DFT results

NbReS4, sheet, +2.4% biaxial strain in its plane by HSE06@PBE → electron affinity (EA) 4.4 eV
cubic vanadium nitride by GFN1-xTB (tight binding) (remark: without LO-TO splitting) → ω<sub>max</sub>(Γ) 350 cm⁻¹
Ba<sub>3</sub>Mg<sub>2</sub>Bi<sub>3</sub> (P-4m2) by PBE → cell parameter a 4.961 angstrom, lattice parameter c 13.04 angstrom, density 5.627 g/cm³, ⟨d<sub>NN</sub>⟩ 3.487 angstrom, distance from barium to the closest atom in its first coordination shell 3.340 angstrom, d<sub>max</sub> from Ba to its first coordination shell 3.798 angstrom
iron(II) chromate (FeCrO<sub>4</sub>), two-dimensional crystal, in-plane uniaxial ε = -1.5%, ⊥ shortest lattice translation by PBEsol → resulting in-plane strain in the transverse direction 0.855 %
AgCoHf<sub>2</sub>F<sub>11</sub> (C2/m) by PBE+U → cell parameter a 9.271 angstrom, cell parameter along the b axis 6.932 angstrom, lattice parameter c 7.773 angstrom, lattice angle β of the conventional cell 115.2 °
BiSb<sub>5</sub>Se<sub>3</sub>Te<sub>6</sub>, two-dimensional crystal, -1.5% uniaxial strain along the shortest lattice vector by PBEsol → cell parameter a 4.112 angstrom, cell parameter along the b axis 21.81 angstrom, ⟨d<sub>NN</sub>⟩ 2.965 angstrom, thickness excluding van der Waals radii 7.150 angstrom, distance from selenium to the closest atom in its first coordination shell 2.979 angstrom, d<sub>max</sub> from Se to its first coordination shell 3.037 angstrom
HfSi<sub>2</sub>O<sub>6</sub> (C222), -2% [010] uniaxial strain by MACE-MPA-0+D3(BJ) (machine-learned potential) → energy relative to the unstrained structure 1.431 meV atom⁻¹, uniaxial stress (+ tensile, − compressive) -1.322 GPa
Ti2AlN3 (C2/m) by PBE → theoretical band gap 0.0 eV
TaCrN<sub>2</sub> (P-6m2) by PBE (remark: not the ground state) → density of states N(E) averaged over approximately E<sub>F</sub> ± 0.2 eV 0.624 states/eV per atom, average Fermi velocity 1.981 10⁵ m/s, spin polarization near E<sub>F</sub> 72.08 %, highest spin moment of any atom 0.812 Bohr magnetons
ZrTaWN3 (P3m1) by PBEsol → cell volume per atom 11 Å³ per atom
NiAl<sub>2</sub> (I4/mmm) by PBE → formation energy -0.4 eV atom⁻¹
W<sub>2</sub>CuAl<sub>5</sub> (P4/mmm), (110) plane strained biaxially by -0.8% by PBE → cell parameter a 3.772 angstrom, lattice parameter c 8.184 angstrom, density 8.073 g/cm³, ⟨d<sub>NN</sub>⟩ 2.653 angstrom, distance from tungsten to the closest atom in its first coordination shell 2.653 angstrom, d<sub>max</sub> from W to its first coordination shell 2.846 angstrom